DFT results

| crystal | space group | system | theory | result |
|---|---|---|---|---|
| MgNb6O16 | P1 | temperature: 300 | Boltzmann equation in r²SCAN | mean lattice thermal conductivity at 300 K by the Boltzmann equation in r2SCAN 3.26 W/(m K); lattice thermal conductivity in its worst direction at 300 K by the Boltzmann equation in r2SCAN 1.99 W/(m K); ratio of the best direction's lattice thermal conductivity to the worst's at 300 K by the Boltzmann equation in r2SCAN 2.65; mean width of the phonons, as a share of their frequency, at 300 K by the Boltzmann equation in r2SCAN 4.17 %; share of the lattice thermal conductivity that is tunnelling between modes at 300 K by the Boltzmann equation in r2SCAN 32.85 % |
| orthorhombic AlF<sub>4</sub>In | Pmc2<sub>1</sub>, no. 26 | - | r²SCAN | magnetic moment 0.00 μB per atom |
| monoclinic Lu<sub>3</sub>S<sub>2</sub>Se<sub>2</sub> | C2/m, no. 12 | - | r²SCAN+rVV10 | density 7.59 g/cm³; energy above competing phases 3 meV/atom; cohesive energy 5.78 eV/atom; states at Fermi level 0.22 per eV per atom |
| BeAlCrSe4 | Imma | - | GGA-PBEsol | magnetic moment 0.00 μB per atom |